Simulation summary

Calculations on Ge2 S3 [C2/m, #12] (temperature: 300) with r2SCAN+rVV10 yield a maximum over directions of the lattice thermal conductivity (LTC) at room temperature using r²SCAN with a dispersion correction of 2.8 W m-1 K-1, a direction-averaged phonon thermal conductivity of the isotopically pure crystal at room temperature from the Boltzmann transport equation with r2SCAN of 1.96 W m-1 K-1, a relative weight of four-phonon processes in the scattering of heat-conducting phonons at room temperature (r2SCAN Boltzmann transport) of 24.1 %, a phonon MFP at 50% of cumulative κ<sub>L</sub> at room temperature from the Boltzmann transport equation with r2SCAN of 9.8 nm, a lattice thermal conductivity along the a axis at room temperature from the Boltzmann transport equation with r2SCAN of 2.24 W m-1 K-1 and a κ<sub>ph</sub>(300 K) parallel to b from the Peierls–Boltzmann equation at the r²SCAN level of 2.82 W m-1 K-1.
With r2SCAN+D4, we obtain for LuSbS3 [P21/m] a maximum over directions of the lattice thermal conductivity (LTC) at room temperature using r²SCAN with a dispersion correction of 7.7 W m-1 K-1.